Ru5Rh [Cm] by r²SCAN -> ε′(633 nm) -0.88, imaginary part of the relative permittivity at 633 nm 54
Zn2Ga2Al3 [P-1] by r²SCAN -> ε′(633 nm) -39, imaginary part of the relative permittivity at 633 nm 31
LuRuGa2 [P21/m] by r²SCAN -> ε′(633 nm) 2.2, imaginary part of the relative permittivity at 633 nm 20
Zr5ZnSi3 [P63/mcm] by r²SCAN -> ε′(633 nm) 5.7, imaginary part of the relative permittivity at 633 nm 18
Pd2RuTe2 [Ibam] by r²SCAN -> ε′(633 nm) 5.5, imaginary part of the relative permittivity at 633 nm 26
Y2AuZn [Pm] by r²SCAN -> ε′(633 nm) -7.3, imaginary part of the relative permittivity at 633 nm 14
LaMgGa4 [P6/mmm] by r²SCAN -> ε′(633 nm) -14, imaginary part of the relative permittivity at 633 nm 23
HfZrAs [Pnma] by r²SCAN -> ε′(633 nm) 1.7, imaginary part of the relative permittivity at 633 nm 19
IrGe2 [Pnnm] by r²SCAN -> ε′(633 nm) 7.0, imaginary part of the relative permittivity at 633 nm 9.5
SrMg9In3 [C2/m] by r²SCAN -> ε′(633 nm) -24, imaginary part of the relative permittivity at 633 nm 21
Y3TiBi5 [P63/mcm] by r2SCAN+rVV10 -> ε′(633 nm) 2.3, imaginary part of the relative permittivity at 633 nm 24
Ta2VRu [P4/mmm] by r²SCAN -> ε′(633 nm) 4.0, imaginary part of the relative permittivity at 633 nm 34